{"compound": "polar orthorhombic HfO₂", "space_group": "Pca2₁, No. 29", "system": "Si_Hf-Mg_Hf, charge -3, spin 1/2, about C1 symmetry, nucleus: Mg with 6 O at 2.11 to 2.27 Å, part of the defect, 3.19 Å from the atom with the most spin", "method": "DD-PBE0 on HSE06 geometries", "remark": "the electron may be partly the host's own", "net spin within the atom's Voronoi cell [electrons]": 0.003}